Crystal, Symmetry, Case, Method, Remark, Result
WSnS₄, #187, -, MS2, doubtful: it includes the strain energy of another functional's geometry, E_f -0.40 eV/atom
Sr₂HfSnO₆, #87, under uniaxial strain of -1% in the [110] direction, DFT-PBE, -, lattice parameter c 8.325 Å; density ρ 6.871 g/cm³; mean nearest-neighbour (NN) spacing 2.183 Å; shortest Sr nearest-neighbour distance 2.629 Å; longest Sr–neighbour distance in the first coordination sphere 2.873 Å; mean transverse normal strain 0.209 %
KScNb₂O₆, #123, -, DFT-PBE, -, electronic density of states near the Fermi level (within about 0.2 eV) 0.512 states/eV per atom; polycrystalline shear modulus in the Voigt-Reuss-Hill approximation 47.52 GPa; VRH Young's modulus 131.1 GPa; stiffness matrix element C11 327.0 GPa; stiffness matrix element C12 109.4 GPa; stiffness matrix element C13 88.26 GPa
MgSnO2, P4mm, at 2 GPa, PBEsol+D3, -, atomic volume 15.6 Å³ per atom